## a-Si₃N₄ with F and NH after structural rearrangement, recoil ejection of N from the surface, N sitting 1.35 Å below the top atom, 3-fold coordinated to substrate Si, one run after a 11.16 eV kick straight out along the normal, lateral cell area 1.16 nm², 0 K
r2SCAN molecular dynamics results
remark: a learned potential made the glass
N rise (t = 4.48 fs): 0.54 Å
N rise (t = 9.86 fs): 1.06 Å
N rise (t = 17.83 fs): 1.57 Å
N rise (t = 28.33 fs): 2.01 Å
N rise (t = 44.83 fs): 2.51 Å

## uncovered AlN(101̄0) substrate, recoil ejection of N from the surface, single trajectory, topmost N bonded to 3 Al atoms of the slab and given 11.28 eV of kinetic energy along the outward normal, 0.93 nm² supercell, T = 0 K
r2SCAN molecular dynamics results
N rise (t = 4.4 fs): 0.54 Å
N rise (t = 9.35 fs): 1.07 Å
N rise (t = 14.42 fs): 1.51 Å
N rise (t = 21.83 fs): 2.03 Å
N rise (t = 30.13 fs): 2.54 Å
N rise (t = 39.3 fs): 3.03 Å

## uncovered HfN(100) substrate, recoil ejection of N from the surface, single trajectory, topmost N bonded to 5 Hf atoms of the slab and given 9.171 eV of kinetic energy along the outward normal, 0.82 nm² supercell, T = 0 K
r2SCAN molecular dynamics results
N rise (t = 4.86 fs): 0.54 Å
N rise (t = 10.07 fs): 1.07 Å
N rise (t = 14.99 fs): 1.52 Å
N rise (t = 22.26 fs): 2.04 Å
N rise (t = 32.68 fs): 2.57 Å
N rise (t = 45.15 fs): 3.00 Å